DFT results

Crystal & Space group & Case & Functional & Remark & Result \\
\hline
Al2 As1 P1 & Pca2$_{1}$, orthorhombic & (100)-oriented surface, 6.8 Å thick film & PBEsol & - & E$_{vac}$ − E$_{VBM}$ 5.70 eV \\
Zr3Ir2AuAl3 & P-62m & - & PET-MAD-S 1.6 (machine-learned potential) & - & compression modulus 153 GPa \\
Hf1 O8 Si1 Ti2 & Imm2, orthorhombic & neutral Si-on-Ti antisite (site 1 of 2), 48-site supercell, all Δμ = 0 relative to the elemental phases & r2SCAN & doubtful: the cell's symmetry or starting geometry may have kept it from a lower structure & formation energy 2.09 eV \\
Ir3PtGa4 & P4/mmm & - & PBEsol & - & average DOS within approximately ±0.4 eV of the Fermi level 0.261 states/eV per atom \\
Ge1 N1 Sc6 Sn1 & F-43m, cubic & - & HSE06 & - & average DOS within approximately ±0.4 eV of the Fermi level 0.785 states/eV per atom \\
Ca2NiSn2 & C2/m & neutral Ni-on-Sn antisite (9-fold site), 30-atom cell, from the pure elements & BLYP & doubtful: it includes the strain energy of another functional's geometry & formation energy 1.09 eV \\
S4 Sn1 V1 & Pmn2$_{1}$, orthorhombic & freestanding sheet, 2L & optB86b-vdW & doubtful: the cells may differ in a second way, such as a distortion that only some of them made, so their differences needn't come from the stated change & E$_{vac}$ − E$_{F}$ 6.21 eV \\
MgAu2Sn & P4/mmm & neutral Mg-on-Sn antisite, 32-atom cell & r2SCAN & - & average DOS within approximately ±0.4 eV of the Fermi level 0.306 states/eV per atom \\
Mg3Zn2 & C2/m & Cd substituting for Zn, 1 in 12 & vdW-DF-cx & doubtful: it includes the strain energy of another functional's geometry & ΔE$_{sub}$ 0.08 eV \\
Ge3 Sc5 & P6$_{3}$/mcm, hexagonal & Mo-for-Sc substitution (8-fold site), sublattice concentration 1/20 & PBEsol & - & ΔE$_{sub}$ 1.14 eV \\
Ge3 Si1 Sn3 & P1, triclinic & neutral Ge-site vacancy (site 1 of 6), 42-site supercell, all Δμ = 0 relative to the elemental phases & LDA & doubtful: it includes the strain energy of another functional's geometry & formation energy 2.33 eV \\
Ag1 Au3 Cu2 & P4/mmm, tetragonal & - & r2SCAN+SOC & - & average DOS within approximately ±0.2 eV of the Fermi level 0.291 states/eV per atom \\